r2SCAN meta-GGA predicts that Y3MgIn2 (space group P4/mmm, tetragonal) has a CIE L* of 81, a CIELAB red-green coordinate a* of 2, a CIELAB b* of 0.00 and a chroma (C*ab) of 2.
r²SCAN+rVV10 predicts that (H3O)2UF6 (space group C2/m, monoclinic) has a ΔHf of -2.19 eV per atom.
r2SCAN meta-GGA predicts that TaGa2Al (space group I-4m2) has an elastic shear modulus of 105 GPa, a modulus of elasticity of 254 GPa, a Poisson ratio (ν) of 0.21, a calculated density of 9.28 g/cm³, a bulk modulus of 146 GPa and a universal anisotropy index A^U of 0.21.
r2SCAN meta-GGA predicts that YPt3Al2 (space group P63/mmc) has a CIE L* of 72, a CIELAB red-green coordinate a* of 5, a CIELAB b* of 1 and a chroma (C*ab) of 6.
r2SCAN meta-GGA predicts that SrAg2CuF6 (space group P21/c, monoclinic) has an energy above the ground-state hull of 72 meV/atom, an E_coh per atom of 3.90 eV per atom and a calculated density of 5.43 g/cm³.
r²SCAN+rVV10 gives La2PtTe (space group R-3m, rhombohedral) a NN La–Pt separation of 2.98 Å and a NN La–Te separation of 3.32 Å.
r²SCAN+rVV10 shifted to the HSE06 gap predicts that Sc2Se3 (scandium sesquiselenide) (space group R-3m, rhombohedral) has a calculated absorption onset relative to the band gap of 0.75 eV, an E_onset (direct absorption, α = 10/μm) of 2.92 eV, an α at 589 nm (direct transitions only) of 0.00 per μm and a maximum theoretical PV efficiency for a 0.5-micrometer-thick absorber (direct absorption only) of 5.5 %.
r²SCAN+rVV10 gives Ta2Te3 (space group C2/m) a 400–700 nm absorption cross section per volume of a sphere in water in the small-particle limit of 11 μm²/μm³ and a 700–1350 nm absorption cross section per volume of a sphere in water in the small-particle limit of 4.2 μm²/μm³.